Calculated properties

SiH3-elimination step cyclo[C(CH2CH3)(SiH3)CHCHCHCH]* → (EtCp)* + SiH3* on a Ni/Si-terminated NiSi(010) slab (cell axes ordered b < a < c) | RPBE//rev-vdW-DF2 | E_a from the adsorbed reactant 1.16 eV | apparent activation energy relative to the gas-phase reactant 0.24 eV
the reaction Co(Me-amd)2* → Co(CH3NC(CH2)NCH3)(Me-amd)* + H* on Si-terminated CoSi2(111) precovered with 2.0 Me-amd per nm², 1.49 nm² cell, Me-amd: N,N'-dimethylacetamidinate | r2SCAN+rVV10//rev-vdW-DF2 (remark: the same calculation in rev-vdW-DF2 missed its lab check on clean surfaces' barriers; the layer rearranges into a higher form than its reference, and a lower one may exist; may be bound too weakly, as this method favours another spin) | E_a from the adsorbed reactant 0.50 eV | apparent activation energy relative to the gas-phase reactant -1.64 eV | transition-state energy relative to that on the clean surface, both referenced to the gas phase 2.01 eV
vacant O site near the boundary between non-crystalline ZrO2 and non-crystalline Al2O3, 5.4 Å into the amorphous ZrO2 from interface 1, total charge 0, reaction: the O vacancy + H2 → 2 H on its cations | r2SCAN+rVV10 (remark: one path at one site in one model; the start was held apart, and is no minimum; the H2 is bound to the site; not checked against measurements) | relative energy of the initial state (zero: separated neutral site and H2 gas molecule) -0.06 eV
HF(aq) with H3O⁺(aq) cleaving the Si-Si bond of Si(OH)F-Si on an edge of a ten-atom silicon cluster capped with H modelling a (100) surface, associative mechanism, 3 additional explicit waters, preformed etchant complex at 1 mol/L | ωB97M-V/SMD//B3LYP-D4 (remark: this method missed its lab check) | gas-phase electronic term ΔE‡_gas of the Gibbs energy of activation at 25 °C 107.1 kJ/mol | continuum solvation correction ΔΔG_solv to the free-energy barrier at 25 °C -92.8 kJ/mol | vibrational zero-point term in the activation Gibbs energy at T = 25 °C 13.1 kJ/mol | thermal enthalpy part of the Gibbs energy barrier at 25 °C 1.3 kJ/mol | −TΔ‡S (25 °C) 53.1 kJ/mol
F_O in amorphous In-Ga oxide (In:Ga = 3:1), net charge +1, threefold-coordinated fluoride, F–Ga distance 2.10 Å, F–In distances 2.23 and 2.60 Å | r²SCAN (remark: a learned potential made the glass) | largest harmonic vibrational wavenumber with only the defect atoms free to move 298 cm^-1 | q_Bader of that F -0.80 e
5-atom bismuth cluster on the (111) surface of aluminum, lowest-energy structure found, unreacted with the surface | RPBE (remark: the same calculation in r2SCAN+rVV10 missed its lab check) | −E_form per atom of the adsorbed cluster, relative to isolated adatoms (positive = stable) -0.15 eV | energy required to detach a single atom from the cluster onto the bare surface as an isolated adatom -0.10 eV | cohesive energy per atom of the adsorbed cluster, including its bonding to the surface, vs. free atoms (positive = bound) 2.37 eV | fragmentation energy into adsorbed clusters of 3 and 2 atoms -0.12 eV
SiCl3F* on Si/Ti-terminated Ti5Si3(0001) | RPBE//rev-vdW-DF2 (remark: the same calculation in rev-vdW-DF2 missed its lab check; the program warned about an electronic state) | E_ads (negative if bound) -1.02 eV | energy of formation from HF(g), SiH4(g), HCl(g) and H2(g) -4.24 eV
indium gallium oxide (amorphous, 1 In per 2 Ga), Ga atom (bonded to 4 O at 1.81 to 1.84 Å), defect-free, melt-quenched sample 8 | r²SCAN (remark: such values missed their lab check; a learned potential made the glass) | ⁷¹Ga quadrupole coupling C_Q (eQV_zz/h) -10.1 MHz | electric field gradient asymmetry parameter 0.70
freestanding (001)-oriented ZrO2 thin film 6 cation layers thick, cut from the ferroelectric orthorhombic Pca2_1 phase, polar c axis, bare surfaces, positive and negative faces defined by the polarization before relaxation | r2SCAN on r2SCAN+rVV10 geometries (remark: not checked against measurements; the film left that phase as it relaxed, and what it became depends on the search) | surface excess energy per unit area relative to the parent crystal, averaged over both sides 1.426 J m⁻² | relative energy with the bulk monoclinic (P21/c) phase set to zero 446.0 meV per cation
4H-SiC in P63mc, B on C's site next to Ge on Si's site, 4H polytype, charge +1, spin 1, on the hexagonal site of Si and the quasi-cubic site of C, about C1 symmetry | PBEsol on HSE06 geometries (remark: the ground state is unsure) | sum of B atomic spin populations 0.39 electrons | sum of C atomic spin populations 1.26 electrons | sum of Ge atomic spin populations 0.07 electrons | sum of Si atomic spin populations 0.28 electrons
second transition state in the aqueous oxidation of the Ge-Si bond of Ge(SiH3)2(OH)-SiH3 (a cluster model of SiGe) by H2O2 with HCl, 3 further explicit waters, etchant at 1 mol/L, its parts already together, multistep oxidation; at this point: Ge-Si breaks | B3LYP-D4/C-PCM | Ge-Si bond distance (bond to the leaving group) 2.575 Å | magnitude of the imaginary wavenumber 136 cm^-1
amorphous phase of In-Ga-Zn-O with 1:3:6 cation stoichiometry, random O atom, in the absence of defects | LAK with a full core hole on r2SCAN geometries (remark: such values missed their lab check; a learned potential made the glass) | arithmetic mean of the oxygen K-edge onsets of 64 sites (defined at 0.25 Mb, 1 eV spectral broadening, energy axis calibrated with the measured ZnO peak) 532.19 eV | O K-edge XANES onset energy (minimum across 64 sites, 0.25 Mb cross-section criterion, 1 eV broadening, energy scale aligned with the measured ZnO peak) 531.02 eV | highest O K-edge XAS onset energy among 64 sites (at a cross section of 0.25 Mb, broadened by 1 eV, aligned to the experimental ZnO peak) 533.45 eV | O K-edge onset std. dev. (1σ, 64 sites) 0.45 eV | site-averaged oxygen K-edge X-ray absorption onset for the 8 atoms bound to 2 gallium and 1 zinc (taken at 0.25 Mb after 1 eV broadening and calibration to the experimental peak of ZnO) 532.55 eV | site-averaged oxygen K-edge X-ray absorption onset for the 3 atoms bound to 2 gallium and 2 zinc (taken at 0.25 Mb after 1 eV broadening and calibration to the experimental peak of ZnO) 533.05 eV
wurtzite ZnO in P63mc, Mg on Zn's site next to Si on Zn's site, charge +2, Cs symmetry, local vibrational mode: the 8th highest of 9 found about its light atoms, in a phonon gap | r²SCAN (remark: its lab check passed, but had no case like this; further local modes may be missing) | harmonic wavenumber ν̃ 309 cm^-1 | harmonic mode frequency ω (defect Mg as ²⁶Mg instead of ²⁴Mg) 305 cm^-1
HfB2 in P6/mmm, interstitial vanadium atom | optB86b-vdW on r2SCAN geometries (remark: not checked against measurements; may not be converged with the cell's size; it pushes an atom of B off its site) | dissolution energy of V, referenced to bulk V 10.76 eV
gaseous Mo((CH3)3CNH)((CH3)3CN)(N(CH3)2)2Cl | ωB97X-D3(BJ) | dipole moment μ 4.57 D
HfO2 in Pca21, Sc on Hf's site, net spin 2 μB at charge +1 and 1 μB at charge 0 | HSE (remark: the same atoms are lower as another defect; such values missed their lab check) | effective phonon energy ħΩ in charge state +1, along the +1/0 configuration coordinate 26 meV | relaxation energy in charge state 0, from the equilibrium geometry of charge state +1 1.26 eV | S (q = 0, from the q = +1 geometry) 37 | effective phonon energy ħΩ in charge state 0, along the +1/0 configuration coordinate 29 meV | spectral width of the emission at T = 0 K (e⁻ capture, initial q = +1) 0.52 eV
amorphous phase of In-Ga-Zn-O with 3:1:1 cation stoichiometry, In atom (bonded to 6 O; 3.85 Å from the defect) at an O vacancy holding one H (charge -1; as H on metal; the missing O was bonded to 4 In; nearest metals In at 2.2 Å, In at 2.3 Å, In at 2.5 Å, In at 2.6 Å and Ga at 3.5 Å) | HSE06 on r2SCAN geometries (remark: such values missed their lab check, which had only other elements; a learned potential made the glass; it may ionize in a larger cell; metals trap two of the electrons, and in HSE06 such forms are almost never as stable as charge +1; the sign means little, as η is near 1) | quadrupole coupling constant C_Q of ¹¹⁵In 207 MHz
gaseous Ru(PhEt)(chd), name: (1,3-cyclohexadiene)(ethylbenzene)ruthenium | binary-encounter-Bethe (BEB) theory on G0W0 levels//ωB97X-D3(BJ) (remark: not checked against measurements) | total electron-impact ionization cross section Q_ion(8 eV) 0.625 Å² | total electron-impact ionization cross section Q_ion(10 eV) 2.58 Å² | total electron-impact ionization cross section Q_ion(12 eV) 5.09 Å² | total electron-impact ionization cross section Q_ion(15 eV) 10.4 Å² | total electron-impact ionization cross section Q_ion(20 eV) 20.0 Å² | total electron-impact ionization cross section Q_ion(30 eV) 33.3 Å²
substitutional Ti on Ru sites at the RuAl(110)/3C-SiC(111) interface (Si-terminated SiC), area per solute 1.64 nm², supercell with 13:20 surface cells, rotation angle 16.1°, in-plane strains in SiC of 0.8% and -1.3% | r²SCAN (remark: not checked against measurements; an idealized interface, with no sites tried inside the SiC; the host has moments that may be an artifact) | substitutional-solute segregation energy to the RuAl fracture surface from bulk RuAl (negative for favorable segregation) -0.90 eV
clean (100) facet of MgO, ordered monolayer of the carboxylic acid C11H5F17O2 (R-COOH → RCOO* + H*, R = 1H,1H,2H,2H-perfluorodecyl, H* on a surface anion), 3.79 molecules per square nanometre, with 2 in the computational cell | rev-vdW-DF2 (remark: this kind of calculation missed its lab check; such tilts were far too large) | mean chain tilt from the substrate normal 25 deg
gaseous SnH3(SiMe3), name: trihydrido(trimethylsilyl)tin | G0W0@ωB97X-D3(BJ)//ωB97X-D3(BJ) (remark: not checked against measurements) | ionisation energy of occupied level 2, counted from the highest, degenerate levels grouped 11.1 eV | ionisation energy of occupied level 3, counted from the highest, degenerate levels grouped 11.4 eV | ionisation energy of occupied level 4, counted from the highest, degenerate levels grouped 13.8 eV | ionisation energy of occupied level 5, counted from the highest, degenerate levels grouped 14.0 eV | ionisation energy of occupied level 6, counted from the highest, degenerate levels grouped 14.6 eV | ionisation energy of occupied level 7, counted from the highest, degenerate levels grouped 15.4 eV
bond scission in SiBrI3* yielding SiI3* + Br* on hexagonal MoSi2(10-11) terminated by Si atoms | harmonic transition-state theory on rev-vdW-DF2 (remark: this method missed its lab check on barriers; the surface itself rearranges; an adsorbate has partly split) | common logarithm of the rate constant of the back reaction in s⁻¹ per site, at 300 °C and unit coverages -7.1
amorphous InGaZnO4 with a surface OH density of 6.9 nm⁻², band of the umbrella of CH3 bonded to Al (one mode per cell) at the reacting site before the step O-AlMe(OiPr)* + H2O → O-Al(OH)(OiPr)* + CH4 (earlier: AlMe2(OiPr) monomer binds at O-H and loses Me as CH4), 1.2 nm² supercell | r2SCAN+rVV10 (remark: such values missed their lab check in r2SCAN+rVV10; one small patch, and a learned potential made the glass) | band position (harmonic approximation) 1213 cm^-1 | vibrational wavenumber in the harmonic approximation with hydrogen exchanged for deuterium 959 cm^-1
Ir(111) with fcc-site O at one-quarter-monolayer coverage in a (2×2) arrangement, band of the antisymmetric C-H stretch of CH2 bonded to C and Ir (one mode per cell) at the reacting site after the step Ru(EtCp)2 → C14H17Ru* + H* (Ru(EtCp)2 dissociates at a C-H bond of an ethyl's CH3), 1.0 nm² supercell | GGA-PBEsol (remark: the product may have lower forms) | mean bond length ⟨r⟩ of the stretching bonds 1.105 Å
w-AlN, (Li_Al + Si_Al) complex, charge 0, C1 symmetry, local vibrational mode: the 2nd highest of 2, mainly a stretch of N-Li, in a phonon gap | HSE06 at r2SCAN's lattice (remark: its lab check passed, but had no case like this) | harmonic wavenumber ν̃ 608 cm^-1
Ni2Si in Pnma, W_Si | r²SCAN (remark: not checked against measurements) | W impurity formation energy, referenced to bulk W and bulk Si 2.93 eV
α-cristobalite SiO2(101) terminated by 4.9 non-geminal single silanol groups per nm², reaction O-Mn(C5H5)* + NH3 → O-Mn(NH2)* + CpH (co-reactant's ligand exchange; following O-H* + MnCp2 → O-Mn(C5H5)* + CpH; the grafted Mn is bonded to one O and one OH of the surface), surface cell area 1.63 nm² | transition-state theory on RPBE//r2SCAN+rVV10 (remark: r2SCAN+rVV10 missed its lab check on barriers; the reference surface isn't in its lowest form) | log10 of the rate coefficient in s⁻¹ for crossing the barrier out of the adsorbed state at 400 °C 5.1
the reaction Mo(CH2CHCH2)(CO)2* → Mo(CH2CHCH2)(CO)* + CO* on Mo(111) | rev-vdW-DF2 (remark: this method missed its lab check) | E_a from the adsorbed reactant 0.10 eV
zinc-blende GaAs, Cr_Ga, energetically preferred configuration in each charge state | DD-r2SCAN | lowest eigenvalue of the elastic dipole tensor in charge state 0 (positive for lattice expansion) -1.9 eV | median of the three elastic dipole tensor eigenvalues for the defect with charge 0 (positive when the crystal tends to expand) -1.4 eV | highest principal component of the elastic dipole tensor, P_max (charge state 0, positive for expansion of the host) 4.9 eV
oxygen interstitial close to the amorphous HfO2/amorphous InGa3Zn2O8 interface, 0.4 Å into the amorphous InGa3Zn2O8 from interface 2, bonded to 1 Ga + 1 Hf + 1 O at charge 0, bonded to 1 Ga + 2 Hf + 1 Zn at charge -2 | TASK (remark: one site in one model; a metastable level in HSE06; the same calculation in HSE06 missed its lab check) | trap energy E_T − E_V for the 0/-1 transition, with respect to the a-InGa3Zn2O8 valence band 1.10 eV
Si_2Ge≡Ge• dangling bond with added Cl, near the SiO2/relaxed Si0.75Ge0.25(001) interface, z = 0.9 Å into Si0.75Ge0.25, with z = 0 at interface 1 | r²SCAN (remark: one site in one model; shallow levels aren't counted; a lower structure may be missing) | q (E_VBM ≤ E_F ≤ E_CBM, Si0.75Ge0.25) 0.00 e
CH3CCHCCH3 on the Al/Cu-terminated (101) facet of the θ phase of CuAl2 | r2SCAN+rVV10//rev-vdW-DF2 (remark: the same calculation in rev-vdW-DF2 missed its lab check; the surface itself rearranges) | ΔE_form (ref. CH4(g) and H2(g)) 5.49 eV